Task: estimate the r²SCAN on HSE06 geometries result for the F_O–Ti_Hf pair in HfZrO₄ (space group No. 7) (polar orthorhombic phase, Hf and Zr in alternate (001) planes, charge -1, spin 1, on the O site with 2 Hf and 1 Zr at a mean 2.11 Å, about C1 symmetry, nucleus: Zr with 7 O at 2.05 to 2.26 Å, 3.89 Å from the atom with the most spin) (remark: hardly checked against measurements for such a metal; the isotropic part is numerically unsure by about 3 MHz; the isotropic part lacks core polarization; in a test radical the isotropic part was over 25% off the all-electron value).
Answer: ⁹¹Zr Fermi contact term A_iso -0.69 MHz

Task: estimate the DD-PBE0 on HSE06 geometries result for the Al_Zr–Cl_O pair in monoclinic ZrO₂ (space group No. 14) (charge -1, spin 1/2, on the O site with 3 Zr at a mean 2.09 Å, about C1 symmetry, nucleus: Zr with 7 O at 2.07 to 2.27 Å, 3.19 Å from the atom with the most spin) (remark: hardly checked against measurements for such a metal; much of the isotropic part may be the PAW potential's error; the isotropic part is numerically unsure by about 3 MHz; the orbital term is left out, and may be large; the isotropic part lacks core polarization).
Answer: ⁹¹Zr Fermi contact term A_iso 33.2 MHz